Calculated properties

compound; symmetry; case; functional; remark; change in relaxed work of separation per B atom (bulk-to-surface segregation energy, negative if embrittling) [eV]; relative change in relaxed cleavage energy compared with the pristine crystal [%]; relaxed work of separation W_sep (both surfaces combined) [J m⁻²]
Mo; Im-3m; cleavage through a sheet of interstitial B in the (100) plane, 2.52 B per nm² or 1 per 4 primitive cells of the plane, neutral cell, cut between atomic planes 1.58 Å apart; RPBE on rescaled r²SCAN geometries; "not checked against measurements; may be of another magnetic state"; -2.57; -17.1; 4.94